Pt5Ni6 (P1), neutral Ni vacancy (site 5 of 6), 33-atom cell by HSE06 -> density of states within about 0.4 eV of the Fermi level 0.325 states/eV per atom, spin polarisation near the Fermi level -31.00 %, net spin moment of the cell 23.32 μB, largest spin moment on one atom 1.327 μB
BaSb3 (C2/m), P substituting for Sb (3-fold site), 1 in 24 by PBEsol -> density of states within about 0.4 eV of the Fermi level 0.245 states/eV per atom
TiFe2Ir (F-43m) by r2SCAN (remark: doubtful) -> density of states within about 0.4 eV of the Fermi level 0.423 states/eV per atom, spin polarisation near the Fermi level -8.21 %, largest spin moment on one atom 3.140 μB
Cu2GeSeTe2 (Cm) by HSE06 -> density of states within about 0.4 eV of the Fermi level 0.171 states/eV per atom